orthorhombic Al5NP4 (space group Imm2), under uniaxial strain of +0.8% in the [010] direction; PBE; directional harmonic mean hole mass ⟨1/m_h*⟩⁻¹ 0.449 m_0; ΔE vs. the undeformed cell 0.514 meV per atom; longitudinal stress in uniaxial tension (+) or compression (−) 1.141 GPa
Ag5CuSn2 (space group Pm), -1% uniaxial strain along [010]; PBEsol; cell volume per atom 17 Å³ per atom
tetragonal Na5AuO2S (space group P4/mmm); PBE; cell volume per atom 20 Å³ per atom
monoclinic CuSb4AlTe8 (space group C2/m), under uniaxial strain of -1% in the [010] direction; rev-vdW-DF2; unit cell dimension a 26.98 Å; cell length b 4.197 Å; unit-cell parameter c 7.326 Å; density ρ 6.429 g/cc; average nearest-neighbour interatomic distance 2.908 Å; shortest Sb–X distance (X in the first shell) 2.922 Å
triclinic In3As2Sb (space group P1), +0.75% equibiaxial strain in (010); PET-OMat-S+D3(BJ) (machine-learned potential); ΔE vs. the undeformed cell 0.941 meV per atom; mean biaxial stress (tension positive) 0.659 GPa
tetragonal ordered CdSe0.4Te0.6 (space group I-4m2), under +3.6% shear between [110] and [001]; PBEsol; average nearest-neighbour interatomic distance 2.712 Å; shortest Te–X distance (X in the first shell) 2.783 Å; maximum first-shell Te–neighbour separation r_max 2.801 Å
gamma-Mg2GeO4, +1% equibiaxial strain in (110); PBEsol; density ρ 4.305 g/cc; average nearest-neighbour interatomic distance 1.874 Å; shortest O–X distance (X in the first shell) 1.794 Å; maximum first-shell O–neighbour separation r_max 1.797 Å; out-of-plane strain ε_⊥ for the (110) orientation -0.594 % [measured: unstrained Mg2GeO4 (spinel, Fd-3m): density 4.389 g/cm³ (single crystal, 298 K)]
ordered TiTe1.5S0.5, 2D form, +3% in-plane biaxial strain; WC; ΔE vs. the undeformed cell 9.048 meV per atom; average in-plane stress (tensile positive) 1.696 N/m